Calculated properties

a-Si3N4 surface bearing 4.3 NH2 groups and 4.3 NH groups per nm², reaction N-H* + HfCl4 → N-HfCl3* + HCl at a full inhibitor layer of phenol (bound by phenol → C6H5O* + H*; 1.7 per nm²), less one molecule per cell,, 1.16 nm² periodic slab model; HSE06-D3(BJ)//r²SCAN+rVV10 (remark: not checked against measurements; its edge-sharing tetrahedra may be unusually reactive; one patch of a glass that a learned potential made; the slab has a lower form); ΔE‡ relative to the separated reactants: -1.92 eV; ΔE‡ (from the adsorbed state): 0.32 eV; ΔE‡ shift of the TS level by the inhibitor (inhibited − uninhibited, best site on each): -0.42 eV; reaction energy from the separated reactants to the separated products: -1.04 eV
clean (111) surface of platinum, reaction [C4H7O]* + Hf(NMe2)4 → NMe2* + [C4H7O]Hf(NMe2)3* (Hf(NMe2)4 = tetrakis(dimethylamido)hafnium) at a full inhibitor layer of butanal (bound by butanal → C4H7O* + ½ H2; 5.4 per nm²), 1.67 nm² periodic slab model; optB88-vdW//r²SCAN+rVV10 (remark: not checked against measurements; a structure isn't fully relaxed; from a constrained structure, not a true saddle; the reference layer relaxed to a lower form); ΔE‡ relative to the separated reactants: 2.53 eV; ΔE‡ (from the adsorbed state): 3.34 eV
amorphous HfO2 surface with an OH density of 6.7 nm⁻², reaction [C5HF6O2]* + HfCl4 → Cl* + [C5HF6O2]HfCl3* at a full inhibitor layer of hexafluoroacetylacetone (enol) (bound by Hhfac + OH* → C5HO2F6* + H2O; 2.5 per nm²), less one molecule per cell,, 1.19 nm² periodic slab model; r²SCAN+rVV10 (remark: not checked against measurements; a lower path may exist; one patch of a glass that a learned potential made; the reference layer relaxed to a lower form; the top may be a constrained point on the way into the layer; the top of the way in, as none of the reaction's own was located); ΔE‡ relative to the separated reactants: -0.62 eV
clean (110) surface of molybdenum, reaction [C4H9S]* + Si(NCO)4 → NCO* + [C4H9S]Si(NCO)3 at a full inhibitor layer of butanethiol (bound by BuSH → C4H9S* + ½ H2; 5.9 per nm²), less one molecule per cell,, 1.54 nm² periodic slab model; r²SCAN+rVV10 (remark: not checked against measurements; from a constrained structure, not a true saddle; the top may be a constrained point on the way into the layer); ΔE‡ relative to the separated reactants: 0.86 eV
clean TiN(100) surface, reaction Ru(tmm)(CO)3 → Ru(tmm)(CO)2* + CO* (Ru(tmm)(CO)3 = tricarbonyl(trimethylenemethane)ruthenium) at a full inhibitor layer of CF3C2H4SH (bound by CF3C2H4SH → C3H4SF3* + ½ H2; 5.6 per nm²), less one molecule per cell,, 1.78 nm² periodic slab model; optB88-vdW//r²SCAN+rVV10 (remark: not checked against measurements; a structure isn't fully relaxed; from a constrained structure, not a true saddle); ΔE‡ relative to the separated reactants: 2.50 eV; ΔE‡ shift of the TS level by the inhibitor (inhibited − uninhibited, best site on each): 3.07 eV
amorphous SiO2 surface with an OH density of 4.1 nm⁻², reaction O-H* + Si(NCO)4 → O-Si(NCO)3* + HNCO at a full inhibitor layer of (dimethylamino)trimethylsilane (bound by SiMe3(NMe2) + H* → SiC3H9* + C2H7N; 2.8 per nm²), 1.45 nm² periodic slab model; optB88-vdW//r²SCAN+rVV10 (remark: not checked against measurements; one patch of a glass that a learned potential made; the slab has a lower form); ΔE‡ relative to the separated reactants: 1.74 eV; ΔE‡ (from the adsorbed state): 2.71 eV; ΔE‡ shift of the TS level by the inhibitor (inhibited − uninhibited, best site on each): 1.55 eV; reaction energy from the separated reactants to the adsorbed products: -0.25 eV; reaction energy from the separated reactants to the separated products: 0.21 eV
clean (0001) surface of ruthenium, reaction HfCp2Me2 → C12H15Hf* + H* (by C-H scission; HfCp2Me2 = bis(cyclopentadienyl)dimethylhafnium) at a full inhibitor layer of butanal (bound by butanal → C4H7O* + ½ H2; 3.8 per nm²), less one molecule per cell,, 1.57 nm² periodic slab model; r²SCAN+rVV10 (remark: not checked against measurements; an unconfirmed saddle); ΔE‡ relative to the separated reactants: -0.70 eV; ΔE‡ (from the adsorbed state): 0.31 eV; ΔE‡ shift of the TS level by the inhibitor (inhibited − uninhibited, best site on each): 0.68 eV
clean (110) surface of tungsten, reaction [C6H5N]H* + HfCp(NMe2)3 → [C6H5N]Hf(C5H5)(NMe2)2* + HNMe2 (HfCp(NMe2)3 = (cyclopentadienyl)tris(dimethylamido)hafnium) at a full inhibitor layer of aniline (bound by aniline → C6H6N* + ½ H2; 2.7 per nm²), 1.48 nm² periodic slab model; optB88-vdW//r²SCAN+rVV10 (remark: not checked against measurements); ΔE‡ relative to the separated reactants: 0.56 eV; ΔE‡ (from the adsorbed state): 1.68 eV; reaction energy from the separated reactants to the adsorbed products: 0.18 eV; reaction energy from the separated reactants to the separated products: -0.24 eV